* ErSeI (space group #59): MS-B86bl (remark: not the ground state; doubtful: it includes the strain energy of another functional's geometry) ΔHf -1.69 eV/atom
* LiCa2AgP2 (space group P-6m2): DFT (PBEsol) ΔHf -0.89 eV/atom
* AgCdAlTe₃ (space group #8): MS2 (remark: doubtful: it includes the strain energy of another functional's geometry) ΔHf -0.35 eV/atom
* ScFeO3 (space group P4mm): r²SCAN+rVV10 ΔHf -2.53 eV/atom
* TiNb₆C₂N₅ (space group #44): r²SCAN+SOC (remark: doubtful: it includes the strain energy of another functional's geometry) ΔHf -1.11 eV/atom
* NiSiS2Se (space group C2/m): DFT-LDA (remark: doubtful: it includes the strain energy of another functional's geometry) ΔHf -0.50 eV/atom
* BaBi2Ta2O9 (space group I4/mmm): DFT (PBEsol) ΔHf -2.45 eV/atom
* HfSn₂PtS₈ (space group #156): DFT-LDA ΔHf -0.81 eV/atom
* Ti₃MoRu₂ (space group #164): r2SCAN meta-GGA (remark: doubtful: it includes the strain energy of another functional's geometry) ΔHf -0.56 eV/atom
* TaRu5CoAl5 (space group I-4m2): DFT (PBEsol) ΔHf -0.66 eV/atom
* ScTi₄Al₅ (space group #123): PET-OMat-S (machine-learned potential) ΔHf -0.41 eV/atom
* Cd₆HgSe₇ (space group #160): DFT (PBEsol) ΔHf -0.51 eV/atom
* Rb₂Cu₂HfTe₄ (space group #12): PET-OMat-S (machine-learned potential) ΔHf -0.70 eV/atom
* TaNbTe (space group P4mm): HSE06+D3(BJ) ΔHf -0.36 eV/atom
* LiNbRuSi (space group #216): RPA@r²SCAN (remark: doubtful: it includes the strain energy of another functional's geometry) ΔHf -0.51 eV/atom
* Mg₃CoAu₂ (space group #123): DFT-LDA ΔHf -0.34 eV/atom